{"compound": "Mg₅Pt₃", "space_group": "Cmmm, no. 65", "method": "DFT (r2SCAN)", "crystallographic density Dx [g/cm3]": 8.901, "mean NN distance [Å]": 2.736, "mean first-shell distance ⟨R⟩ for the Pt site [Å]": 2.796}
{"compound": "Y₆SnSiC₂", "space_group": "Fm-3m, no. 225", "method": "DFT (r2SCAN)", "crystallographic density Dx [g/cm3]": 5.144, "mean NN distance [Å]": 2.623, "a-axis lattice constant [Å]": 9.688, "mean bond length between the Si site and its 12 nearest neighbours [Å]": 3.425}
{"compound": "TiSi2C3", "space_group": "Pmm2", "method": "hybrid DFT (HSE06)", "crystallographic density Dx [g/cm3]": 3.474, "mean NN distance [Å]": 1.911, "a-axis lattice constant [Å]": 3.137, "length of lattice vector b [Å]": 9.473, "cell parameter along the c axis [Å]": 4.506, "mean bond length between the Ti site and its 4 nearest neighbours [Å]": 2.010}
{"compound": "Li₃Cu", "space_group": "Fm-3m, no. 225", "method": "DFT (r2SCAN)", "crystallographic density Dx [g/cm3]": 2.319, "mean NN distance [Å]": 2.697, "a-axis lattice constant [Å]": 6.228, "mean bond length between the Cu site and its 8 nearest neighbours [Å]": 2.697}